First-principles data

(110) cubic TiV2Mo surface (Fm-3m), 8.6 Å film by HSE06 (remark: doubtful: it includes the strain energy of another functional's geometry) → E_surf 2.4 J m⁻²
Hf2CSn (R3m), (11-20) surface, 9.9 Å film by SevenNet-0 (machine-learned potential) → E_surf 1.7 J m⁻²
(10-10) hexagonal VRu3 surface (P6_3/mmc), 9.3 Å film by PET-MAD-S 1.6 (machine-learned potential) → E_surf 2.7 J m⁻²
(100) tetragonal Ag8Al surface (I4/mmm), 4.3 Å film by r2SCAN → E_surf 1.1 J m⁻²
(11-20) rhombohedral Sc2ZrN2 surface (R-3m), 6.4 Å film by r2SCAN → E_surf 2.2 J m⁻²
(100) tetragonal MoPtNi2 surface (I-4m2), 7.3 Å film by EAM (force field) → E_surf 2.1 J m⁻²
(110) monoclinic Ba4SbBr5 surface (C2/m), 19.0 Å film by LDA (remark: doubtful: it includes the strain energy of another functional's geometry) → E_surf 0.4 J m⁻²
Cr4Fe (C2/m), (100) surface, 11.5 Å film by TM (remark: doubtful: it includes the strain energy of another functional's geometry) → E_surf 4.3 J m⁻²
(101) tetragonal SrGaAlSe4 surface (P4/nbm), 9.6 Å film by HSE06 → E_surf 0.6 J m⁻²
(10-10) trigonal Hf2N surface (P-3m1), 13.9 Å film by r²SCAN+SOC (remark: doubtful: it includes the strain energy of another functional's geometry) → E_surf 2.8 J m⁻²
Zn5S2SeTe2 (R3m), (11-20) surface, 8.1 Å film by Stillinger-Weber (force field) → E_surf 0.8 J m⁻²
(110) tetragonal ZnAl surface (P4/mmm), 9.9 Å film by rev-vdW-DF2 (remark: doubtful: it includes the strain energy of another functional's geometry) → E_surf 1.0 J m⁻²
(110) tetragonal Ti2NiAu surface (P4mm), 8.9 Å film by BEEF-vdW (remark: doubtful: it includes the strain energy of another functional's geometry) → E_surf 1.6 J m⁻²
(11-20) hexagonal Ti4AuC2Sb surface (P-6m2), 4.7 Å film by PBEsol → E_surf 2.1 J m⁻²
(110) orthorhombic La2Ni2Au surface (Cmmm), 11.3 Å film by r²SCAN+rVV10 → E_surf 1.4 J m⁻²
(100) monoclinic BaCoTe2O8 surface (C2/m), 8.5 Å film by r²SCAN+rVV10 → E_surf 0.5 J m⁻²
(010) monoclinic V5Mo surface (C2/m), 8.5 Å film by PBEsol → E_surf 2.8 J m⁻²
(010) monoclinic BaScCuTe3 surface (P2_1/m), 8.5 Å film by HSE06 → E_surf 0.4 J m⁻²
Zr2InAl (Pmmm), (110) surface, 10.0 Å film by AM05 → E_surf 1.6 J m⁻²
RuSbP (Pmn21), (110) surface, 10.6 Å film by LDA (remark: doubtful: it includes the strain energy of another functional's geometry) → E_surf 1.4 J m⁻²
(110) tetragonal TaO2 surface (I4_1/a), 10.2 Å film by SG4 (remark: doubtful: it includes the strain energy of another functional's geometry) → E_surf 0.9 J m⁻²
(11-20) rhombohedral Sc4NiCu2Ga surface (R-3m), 9.1 Å film by PBEsol → E_surf 1.4 J m⁻²
(11-20) rhombohedral InAl3N4 surface (R3m), 6.4 Å film by HSE06 → E_surf 1.8 J m⁻²
(10-10) rhombohedral AuSn2Sb surface (R-3m), 7.3 Å film by MACE-MPA-0 (machine-learned potential) → E_surf 0.3 J m⁻²